DFT results

Compound & Space group & Case & Theory & Remark & Result \\
\hline
pristine tantalum (110) substrate & - & surface Ta atom (bonded to 10 Ta, and to O and C of the adsorbate; 0.1 Å above the adsorbate-free surface's top heavy atom; one of 5 alike) beside the adsorbed product of the step Mo(CO)6 → Mo(CO)5* + CO*, adsorbate coverage of 0.81 per nm² & r2SCAN+rVV10 & the product may have lower forms & shortest Ta–Ta bond 2.81 angstrom; maximum bond distance r$_{max}$(Ta–Ta) 3.38 angstrom; surface–adsorbate Ta–O bond length 2.23 angstrom; surface–adsorbate Ta–C bond length 2.35 angstrom \\
4H-silicon carbide & - & platinum interstitial defect ($\mathrm{Pt_{i}}$), 4H phase, in the -2 charge state & DFT (r2SCAN) & - & Bader charge of one C atom 2.0 Å from the defect center (lower value of the 2 types at that distance) -2.37 e; C QTAIM charge (single atom, 2.0 Å from the defect centre, higher-valued of 2 site types there) -2.29 e; Bader charge on a single Si atom at 2.1 Å from the defect centre 1.68 e; mean Bader charge per atom for 2 Si atoms lying 2.3 Å from the defect center 2.73 e; Bader charge on a single C atom at 2.4 Å from the defect centre -2.58 e; Bader charge on a single Si atom at 2.5 Å from the defect centre 2.72 e \\
(110) surface of CuCl & - & reaction Cu* + Cl* + HNMe2(g) → Cu(NMe2)* + HCl(g) at a top Cu atom (originally bonded to 3 Cl), in-plane supercell area: 1.60 nm2 & RPBE//r2SCAN+rVV10 & not checked against measurements; the whole slab distorted, so it may not be the real surface & ligand-uptake reaction energy 1.19 eV \\
the aqueous cleavage of the Si-O bond of Si(OH)2F-OSi(OH)3 (a cluster model of SiO2) by water & - & 2 further explicit waters, in pure water, associative path & r2SCAN-D4/SMD//B3LYP-D4 & this method missed its lab check; in ωB97M-V/SMD it lies below a neighboring minimum, so is no barrier from that side & relative Gibbs energy of TS2 (hydrogen transfer, 25 °C, separated reactants as zero) 37.5 kJ mol⁻¹; ΔG(TS3, H transfer) vs. separated reactants at 25 °C 42.5 kJ mol⁻¹ \\
diffusion of subsurface F toward the Ni/Si-terminated NiSi(010) surface & - & with b < a < c, the weakest-bound member of an adsorbed layer of F at 5.2 atoms/nm² (3 per cell), the others staying on the surface, from the most stable site 2.15–4.3 Å beneath the surface to the most stable site in the first 2.15 Å beneath it & RPBE on rescaled rev-vdW-DF2 geometries & not checked against measurements; a whole plane shifted sideways, so it may depend on the slab's size & overall energy barrier without zero-point correction 0.78 eV \\
O-covered Ag(111) at a coverage of 10.4 O atoms/nm², starting from the clean surface & - & in-plane supercell area: 0.86 nm2 & r2SCAN+rVV10 & a rebuilt layer, which a real surface needn't reach & mean QTAIM charge of added oxygen bonded to 4 neighbouring Ag, with at least one such neighbour more than 0.6 Å above it -0.99 e; d$_{avg}$(O–Ag) for introduced O bound to 4 Ag (the highest of them more than 0.6 Å above that O) 2.212 angstrom \\
layer of adsorbed CH$_3$ on Al-terminated D0₂₃-ZrAl$_3$(110) & - & periodic surface cell of 1.47 square nanometres & RPBE//rev-vdW-DF2 & not checked against measurements & mean adsorption energy per adsorbate at 0.7 per nm² (negative values mean binding) -1.84 eV; mean adsorption energy per adsorbate at 2.7 per nm² (negative values mean binding) -1.82 eV; mean adsorption energy per adsorbate at 4.1 per nm² (negative values mean binding) -1.75 eV; mean adsorption energy per adsorbate at 8.2 per nm² (negative values mean binding) -1.45 eV; mean adsorption energy per adsorbate at 9.5 per nm² (negative values mean binding) -1.32 eV \\
peroxyacetic acid/HF oxidation of the Si-Si bond in the silicon cluster model Si(SiH$_3$)$_2$F-SiH$_3$, in water & - & 3 additional explicit water molecules, 1 M preassociated etchant, stepwise oxidation & ωB97M-V/C-PCM//B3LYP-D4 & this method missed its lab check; in ωB97M-V/SMD it lies below a neighboring minimum, so is no barrier from that side & ΔG$_{TS1}$ referenced to the separate reactants (Si–O bond making and H transfer, T = 25 °C) 43.7 kJ mol⁻¹ \\
amorphous In-Ga-Zn-O (In:Ga:Zn = 1:1:4) & - & In atom (bonded to 6 O; 3.94 Å from the defect) at interstitial H (charge -1; as H on metal; nearest metals Zn at 1.8 Å, Ga at 1.8 Å, Zn at 2.2 Å, Zn at 2.5 Å and Zn at 2.7 Å) & DFT (r2SCAN) & not checked against measurements; a learned potential made the glass; usually not the lowest form at this charge; without the cell's charged background, about 0.2 eV higher per unit of positive charge; with the core hole its sign may differ & initial-state In 1s core-level binding energy shift relative to the In average in the defect-free film 0.22 eV; initial-state ΔBE(In 1s) vs. the same atom without the defect -0.01 eV \\
In$_2$O$_3$ in the amorphous phase & - & In atom (bonded to 5 O; to 4 O without the defect; 2.89 Å from the defect) at interstitial H (charge -1; as a hydroxyl; nearest metals In at 2.4 Å, In at 2.6 Å, In at 2.6 Å, In at 2.9 Å and In at 2.9 Å) & LAK on r2SCAN geometries & such values missed their lab check, which had only other elements; a learned potential made the glass; it may ionize in a larger cell; metals trap two of the electrons, and in HSE06 such forms are almost never as stable as charge +1; includes a lasting rearrangement of the glass & QCC C_Q for In-115 -225 MHz \\
monoclinic ZrO2 & P21/c & Ag on Zr's site, net spin 1 μB at charge 0 and 0 μB at charge -1 & DD-r2SCAN & one charge is never the lowest (negative U); the same atoms are lower as another defect; the host also self-traps holes; such barriers missed their lab check, and real ones can be far lower & Marcus hole-capture barrier, q = -1 0.00 eV \\
amorphous indium zinc oxide with an atomic In:Zn ratio of 1:5 & - & Zn atom (bonded to 5 O; 3.98 Å from the defect) at an O vacancy holding one H (charge +1; as H on metal; the missing O was bonded to 4 Zn; nearest metals Zn at 1.9 Å, Zn at 1.9 Å, Zn at 2.1 Å, Zn at 2.6 Å and Zn at 3.2 Å) & HSE06 on r2SCAN geometries & such values missed their lab check; a learned potential made the glass & ⁶⁷Zn quadrupole coupling constant (C_Q) 22.0 MHz \\